Simulation summary

Formula & Space group & Theory & net spin moment [μB/atom] \\
\hline
SrZnO$_2$ & Pnma & HSEsol & 0.00 \\